Calculated properties

## F-43m InP containing 6.1×10²⁰ cm⁻³ of Ge_In defects (3.12% of In sites), periodic array of neutral dopants, at the undoped r2SCAN+rVV10 lattice, no spin-orbit coupling
LAK on r2SCAN geometries results
remark: not checked against measurements; its carriers are neither clearly free nor bound
shift of the valence band maximum on doping, referenced to the host atomic cores: -0.029 eV
spectral weight retained by the valence band edge: 99 %
Ge contribution to the valence band maximum: 0.3 %
VBM spin splitting (minority − majority): 0.013 eV

## isolated neutral Cl–W diatomic system, lowest electronic state found, spin-unrestricted
scalar-relativistic CCSD(T) results
remark: unlike r2SCAN's
net number of unpaired electrons at 1.8 Å: 3

## unsupported (001) thin film of brookite-phase TiO2 with 6 cation layers, indexed on a 9.2 × 5.4 × 5.1 Å cell, with 2 × (O replaced by 2 F) on each face per 50 Å² cell
r2SCAN+rVV10 results
remark: not checked against measurements
cation interlayer distance d_1,2, counted from the higher-vacuum-level face: 2.578 Å
cation interlayer distance d_2,3, counted from the higher-vacuum-level face: 2.557 Å
cation interlayer distance d_3,4, counted from the higher-vacuum-level face: 2.554 Å
cation interlayer distance d_4,5, counted from the higher-vacuum-level face: 2.558 Å
cation interlayer distance d_5,6, counted from the higher-vacuum-level face: 2.573 Å

## tetragonal SrTiO3(001) (clean, SrO-terminated), etch step *OH + *OH → *O + H2O(g) (H2O forming from OH and a neighbouring OH; once the site has reacted with 2 HBr), 1.21 nm² cell
r2SCAN+rVV10 results
remark: not checked against measurements; a higher saddle may lie on the way; the initial surface may have a lower form; the product is barely a minimum; the saddle covers only a later part of the step; the saddle covers only part of the step
reverse barrier from the adsorbed products: 0.01 eV

## Hf(NMe2)4 adsorbed on amorphous HfO2 with 6.7 OH per nm², coverage 0.84 per nm², intact
r2SCAN+rVV10 results
remark: not checked against measurements; one small patch, and a learned potential made the glass; at best metastable, as a reacted form is lower in r2SCAN+rVV10; a bond of the surface opens
binding energy to the surface (negative if bound): -2.19 eV

## CHCHC* dissociation into CHC* and CH* on N-precovered Rh(111) (4.0 N/nm²), 1.01 nm² cell
optB88-vdW//rev-vdW-DF2 results
remark: the same calculation in rev-vdW-DF2 missed its lab check on clean surfaces' barriers
Ea from the adsorbed reactant: 1.25 eV
reverse barrier height, Eb,rev, from products at infinite separation on the surface: 0.96 eV
transition-state energy relative to that on the clean surface, both referenced to the gas phase: 0.45 eV

## isolated neutral Co–Se diatomic system, lowest electronic state found, positive if the Se end is positive
scalar-relativistic r2SCAN results
dipole moment at R = 0.6 Å: 2.49 D
dipole moment at R = 0.7 Å: 1.14 D
dipole moment at R = 0.8 Å: -0.01 D
dipole moment at R = 0.9 Å: -0.51 D
dipole moment at R = 1 Å: 1.21 D
dipole moment at R = 1.1 Å: 0.35 D

## reaction SiH2I2(g) + SiH4(g) → SiH3SiH2I(g) + HI(g)
r2SCAN-D4//ωB97X-D3(BJ) results
remark: not checked against measurements
heat of reaction ΔH at 298 K: 71.6 kJ mol⁻¹

## vacancy-compensated Zn-doped wurtzite Al0.75Sc0.25N (Zn on 12.5% of cation sites, vacancies on 4.17% of N sites), stress-free, one quasi-random Al30Sc12Zn6N46 cell, uniform polarization reversal through the layered hexagonal structure
LDA results
remark: not checked against measurements
polarization switching barrier: 50.6 meV per formula unit
energy difference between the reversed and initial states at fixed dopant positions: 3.4 meV per formula unit

## methylated a-SiO2 (SiOCH model) with 2.8 Si-CH3 and 1.4 OH per nm², bis(cyclopentadienyl)ruthenium adsorbed on a full inhibitor layer of (dimethylamino)trimethylsilane (bound by SiMe3(NMe2) + H* → SiC3H9* + C2H7N; 0.7 per nm²), 1.45 nm² cell, gas at 10 Pa
transition-state theory on optB88-vdW//r2SCAN+rVV10 results
remark: not checked against measurements; one patch of a glass that a learned potential made; the slab may have a lower form; with estimated vibrations
log10(θ) at adsorption-desorption equilibrium for the intact molecule, 250 °C, reactions ignored: -5.6

## Al(CH3)3F adsorbed on Mo(321)
rev-vdW-DF2 results
remark: a bond is so stretched that an adsorbate may be little more than its pieces
intra-adsorbate Al–F bond length: 1.82 Å

## adlayer of dmap on Si-terminated NiSi2(111), 1.15 nm² cell, dmap: 1-dimethylamino-2-propoxide
r2SCAN+rVV10//rev-vdW-DF2 results
remark: not checked against measurements
mean energy of formation per adspecies at a surface density of 0.9 nm⁻², relative to CH4, H2O, NH3 and H2 gases: 2.97 eV
mean energy of formation per adspecies at a surface density of 1.7 nm⁻², relative to CH4, H2O, NH3 and H2 gases: 3.00 eV
mean energy of formation per adspecies at a surface density of 2.6 nm⁻², relative to CH4, H2O, NH3 and H2 gases: 3.18 eV
mean energy of formation per adspecies at a surface density of 3.5 nm⁻², relative to CH4, H2O, NH3 and H2 gases: 3.54 eV
mean energy of formation per adspecies at a surface density of 4.3 nm⁻², relative to CH4, H2O, NH3 and H2 gases: 3.83 eV
mean energy of formation per adspecies at a surface density of 5.2 nm⁻², relative to CH4, H2O, NH3 and H2 gases: 4.22 eV

## clean α-Al2O3(0001) surface, ordered monolayer of the phosphonic acid C12H24F3O3P (R-PO(OH)2 → RPO3H* + H*, R = 12,12,12-trifluorododecyl, H* on a surface anion)
optB88-vdW on rev-vdW-DF2 geometries results
remark: not checked against measurements; a small difference, which magnifies errors; at one density or more, includes a rearrangement of the surface; at one density or more, protons moved, so the layer isn't quite the equation's product
ΔE_rxn per additional molecule for a coverage change from 3.41 to 3.83 nm⁻² (exothermic if negative): -3.6 eV

## water-induced Si–O bond rupture facilitated by aqueous H2SO4 in the organosilicate low-k model compound Si(OSiH3)2(CH3)-OSiH3, 3 further explicit waters, etchant at 1 mol/L, its parts already together, an alternative to the lowest path found, associative path
ωB97M-V/C-PCM//B3LYP-D4 results
remark: this method missed its lab check
Gibbs energy of activation at 25 °C taken as the largest increase from the reactants or any preceding minimum: 94.2 kJ mol⁻¹

## a-Ga2O3, O atom (neighbours Ga at 1.84 Å (which has 4 O), Ga at 1.90 Å (4 O), Ga at 2.01 Å (5 O); 3.74 Å from the defect) at interstitial H (charge -1; as H on metal; nearest metals Ga at 1.5 Å, Ga at 1.9 Å, Ga at 2.9 Å, Ga at 3.2 Å and Ga at 3.3 Å)
r2SCAN results
remark: not checked against measurements; a learned potential made the glass; usually not the lowest form at this charge; without the cell's charged background, about 0.2 eV higher per unit of positive charge; with the core hole its sign may differ
initial-state O 1s core-level binding energy shift relative to the O average in the defect-free film: 0.08 eV
O 1s binding energy shift in the initial-state approximation, relative to the same atom without the defect: -0.83 eV

## zinc-blende SiGe, S at the Si position, an ordered alloy, in its lowest form at each charge
DD-r2SCAN results
remark: not checked against measurements
ΔV_rel (q = +1, EF = EV): 4.5 Å3
trace of the relaxation volume tensor for q = +1, EF at the CBM: 1.8 Å3
linear strain dependence of the formation energy under in-plane biaxial tension on (001), defect charge +1, Fermi level pinned at the valence band edge: -31 meV/%
strain derivative of the defect formation energy under uniaxial tension along [110], charge state +1, Fermi level at the VBM: -15 meV/%

## gas-phase dissociative electron attachment e⁻ + Ru(CO)(CNMe) → Ru(CO)⁻ + CNMe, CNMe: methyl isocyanide
PBE0-D3(BJ)//ωB97X-D3(BJ) results
remark: not checked against measurements; a ground state's spin is unsure
thermodynamic threshold energy at 0 K: 0.82 eV

## amorphous HfO2 film with TiN(001) top and bottom electrodes and 5.2 × 10¹⁴ cm⁻² of extra oxygen, model's 21 N atoms bonded to five Ti in the electrode in a stack
PBEsol on r2SCAN geometries results
remark: atoms' shifts narrowly missed their lab check; one small model of the interface; the stack has a lower, rebuilt form
mean ΔEB(N 1s) (initial state, relative to the electrode-interior mean): -0.75 eV
minimum initial-state N 1s binding energy minus the mean value inside the electrode: -0.91 eV
highest N 1s binding energy shift in the initial-state approximation, relative to the average binding energy in the electrode interior: -0.41 eV

## substitutional F at the O site in a-InGaZnO with In:Ga:Zn = 1:2:1, at an O site originally bonded to Ga at 1.84 Å, Ga at 1.87 Å, Zn at 2.33 Å, Fermi level at the conduction band minimum, against ½F2 and ½O2
HISS results
remark: a learned potential made the glass; not checked against measurements; one site in one model
ΔEf (charge +1): -0.80 eV

## GaAs (001) (clean, c(4x4) beta reconstruction), reaction SiH4(g) → SiH3* + H* (dissociative adsorption) at the two atoms of one dimer (bare As and bare As), the dimer is the middle one of its block, 1.28 nm² cell
r2SCAN+rVV10 results
remark: this method missed its lab check on barriers
energy barrier measured from the adsorbed state: 1.63 eV
ΔE‡ measured from the infinitely separated reactants: 1.38 eV
overall energy barrier (largest rise from any state to a later one): 1.63 eV

## O interstitial defect in amorphous In2O3, at a site where it rests at charge 0 as a peroxide ion, with O bonded to In at 2.15 Å, In at 2.40 Å, and O bonded to In at 2.20 Å, In at 2.23 Å, In at 2.26 Å
HSE06 results
remark: a learned potential made the glass; not checked against measurements, and a related check on crystals missed; a single hole may be bound too weakly; one site in one model
(0/-1) level's depth below the conduction band minimum: -0.12 eV
(-1/-2) level's depth below the conduction band minimum: 0.91 eV
(0/-1) level relative to the valence band maximum: 2.04 eV
(-1/-2) level relative to the valence band maximum: 1.00 eV

## HfZrO4 (P-1), interstitial Si, an ordered alloy
DD-RSH-CAM results
remark: a further charge may be stable; a lower state may be missing; this method missed its lab check
most positive stable charge state: 4 e
lowest stable charge state q: 0.00 e

## c-silicon, Au at a substitutional site, charge 0, spin 1/2, about C1 symmetry, nucleus: Si with 4 Si at 2.35 to 2.36 Å, 5.96 Å from the atom with the most spin
HSE06 results
remark: not the lowest state that a search found; the ground state is unsure; the isotropic part lacks core polarization
²⁹Si isotropic hf coupling (Axx + Ayy + Azz)/3: -16.4 MHz
A_dip(²⁹Si) (A∥ = A_iso + 2A_dip): -3.56 MHz

## appearance of F⁺ from gaseous SnF3(NH2) under electron impact (co-products: SnF2(NH2) + 2 e⁻)
r2SCAN-D4//ωB97X-D3(BJ) results
remark: not checked against measurements
thermodynamic threshold energy at 0 K: 22.04 eV